Simulation summary

## HfAg (Cmcm)
DFT-r2SCAN results
crystal density: 12.07 g/cm^3
cohesive energy (E_coh): 4.52 eV atom⁻¹
DOS at EF: 0.892 per eV per atom

## InGe2SbTe5 (P3m1)
r2SCAN+rVV10 results
crystal density: 6.39 g/cm^3
energy relative to competing phases: 37 meV/atom
cohesive energy (E_coh): 3.05 eV atom⁻¹
experimental value: InGe2SbTe5 (trigonal, P-3m1): density 6.4356 g/cm³ (X-ray density from lattice parameters)

## IrTe2 (P-3m1)
r2SCAN+rVV10 results
crystal density: 10.17 g/cm^3
cohesive energy (E_coh): 4.51 eV atom⁻¹
DOS at EF: 0.566 per eV per atom
experimental value: density 10.3 g/cm³ (X-ray density)

## LaNiSi2 (Cmcm)
DFT-r2SCAN results
crystal density: 5.85 g/cm^3
energy relative to competing phases: -25 meV/atom
cohesive energy (E_coh): 5.31 eV atom⁻¹
DOS at EF: 0.41 per eV per atom

## CuTi15S32 (Cm)
DFT-r2SCAN results
crystal density: 3.17 g/cm^3
energy relative to competing phases: 53 meV/atom
cohesive energy (E_coh): 4.88 eV atom⁻¹

## betaII-Li2MnSiO4
DFT-r2SCAN results
crystal density: 3.20 g/cm^3
energy relative to competing phases: -23 meV/atom
cohesive energy (E_coh): 5.35 eV atom⁻¹

## antiperovskite Nd3PbN (Pm-3m)
DFT-r2SCAN results
crystal density: 8.57 g/cm^3
energy relative to competing phases: -13 meV/atom
DOS at EF: 0.59 per eV per atom

## Y8Ni8RuBi7 (F-43m)
DFT-r2SCAN results
crystal density: 8.58 g/cm^3
energy relative to competing phases: 130 meV/atom
cohesive energy (E_coh): 4.45 eV atom⁻¹